At the r2SCAN meta-GGA level, RhPb2 (I4/mcm) shows a theoretical density of 12.92 g/cm³, an E_compound − E_competing phases of 13 meV atom⁻¹, an atomization energy per atom of 3.80 eV/atom and a density of states at the Fermi level of 0.49 per eV per atom. As measured, Ni2Si (P63/mmc) has a density of 7.91 g/cm³ (θ, hexagonal, high-temperature). According to DFT (PBEsol), θ-dinickel silicide (P63/mmc) has a theoretical density of 7.58 g/cm³, an E_compound − E_competing phases of 47 meV atom⁻¹ and a density of states at the Fermi level of 0.58 per eV per atom. According to r2SCAN meta-GGA, LiSrGe2 (Pnma) has a theoretical density of 4.32 g/cm³, an E_compound − E_competing phases of -47 meV atom⁻¹, an atomization energy per atom of 3.39 eV/atom and a density of states at the Fermi level of 0.25 per eV per atom. At the r2SCAN meta-GGA level, Ag2MgSiSe4 (I-42m) shows a theoretical density of 4.82 g/cm³, an E_compound − E_competing phases of 39 meV atom⁻¹ and an atomization energy per atom of 3.38 eV/atom. Experiment gives LaN (Fm-3m) a density of 6.73 g/cm³ and a cohesive energy of 289 kcal/mol (six-coordinate structure). According to r2SCAN meta-GGA, lanthanum nitride (LaN) (R3m) has a theoretical density of 6.77 g/cm³ and an atomization energy per atom of 5.89 eV/atom. According to optB86b-vdW, Hf3Te2 (I4/mmm) has a theoretical density of 10.73 g/cm³, an E_compound − E_competing phases of -14 meV atom⁻¹ and a density of states at the Fermi level of 0.47 per eV per atom. At the r2SCAN+U level, Cu3W2O9 (Pnma) shows a theoretical density of 5.97 g/cm³ and an E_compound − E_competing phases of 49 meV atom⁻¹. According to r2SCAN meta-GGA, HfTiAl (P-3m1) has a theoretical density of 7.62 g/cm³, an E_compound − E_competing phases of 71 meV atom⁻¹, an atomization energy per atom of 5.17 eV/atom and a density of states at the Fermi level of 0.55 per eV per atom. At the r2SCAN+rVV10 level, LiSiB (P63mc) shows a theoretical density of 2.46 g/cm³, an E_compound − E_competing phases of 100 meV atom⁻¹ and an atomization energy per atom of 4.36 eV/atom. According to r2SCAN meta-GGA, Ni3AlO6 (P21/m) has a theoretical density of 5.16 g/cm³ and an atomization energy per atom of 5.00 eV/atom. According to r2SCAN meta-GGA, stannite CuZn2GaS4 has a theoretical density of 4.27 g/cm³, an E_compound − E_competing phases of 3 meV atom⁻¹ and an atomization energy per atom of 3.52 eV/atom. At the r2SCAN meta-GGA level, Sc3MgCu4 (R-3m) shows a theoretical density of 5.19 g/cm³, an E_compound − E_competing phases of 8 meV atom⁻¹, an atomization energy per atom of 3.90 eV/atom and a density of states at the Fermi level of 0.53 per eV per atom. According to r2SCAN meta-GGA, SmZnGe (P63/mmc) has a theoretical density of 7.58 g/cm³, an E_compound − E_competing phases of -85 meV atom⁻¹ and a density of states at the Fermi level of 0.25 per eV per atom. Measurements on Ca3SiO5 (phase not stated) find a density of 3.13 g/cm³. At the r2SCAN meta-GGA level, Ca3SiO5 (P63mc) shows a theoretical density of 3.10 g/cm³, an E_compound − E_competing phases of 28 meV atom⁻¹ and an atomization energy per atom of 6.07 eV/atom. According to r2SCAN meta-GGA, AlGeSe (R-3m) has a theoretical density of 3.96 g/cm³, an E_compound − E_competing phases of 9 meV atom⁻¹ and an atomization energy per atom of 3.92 eV/atom. At the rev-vdW-DF2 level, BaSn2 (P-3m1) shows a theoretical density of 5.87 g/cm³, an E_compound − E_competing phases of -13 meV atom⁻¹ and a density of states at the Fermi level of 0.05 per eV per atom.